Crystal; Symmetry; System; Theory; Remark; ΔEf [eV]
Sr2Zn3InAl4; P-4m2; neutral aluminum-site vacancy (site 2 of 3), 30-atom cell, from the pure elements; GGA-PBEsol; -; 1.59
Sn3GeSi2N8; R3m; neutral nitrogen-site vacancy (next to 1 Ge), 28-atom cell, from the pure elements; HSE; doubtful: it includes the strain energy of another functional's geometry; 2.22
Mg3ScZn8; P3m1; neutral magnesium-site vacancy (next to 4 Mg and 12 Zn), 36-atom cell, from the pure elements; GGA-PBEsol; -; 1.21
Ba2Rh3PdSb4; P-4m2; neutral antimony-site vacancy (site 3 of 3), 30-atom cell, from the pure elements; HSE; doubtful: it includes the strain energy of another functional's geometry; 2.14
La3AlO; Pm-3m; neutral hydrogen interstitial, 40-atom cell, from the pure elements; MACE-MPA-0 (machine-learned potential); -; -0.30
Ta6Nb; R-3; neutral Ta-on-Nb antisite, 35-atom cell, Ta-rich; HSE; doubtful: it includes the strain energy of another functional's geometry; -0.02
MgCd2Hg2Te5; Cm; neutral mercury-site vacancy (site 1 of 2), 30-atom cell, from the pure elements; r²SCAN+SOC; doubtful: it includes the strain energy of another functional's geometry; 1.87
Ca2Zn4GeSi3; P-4m2; neutral Zn vacancy (site 1 of 3), 30-atom cell, from the pure elements; PET-OMat-S (machine-learned potential); -; 0.98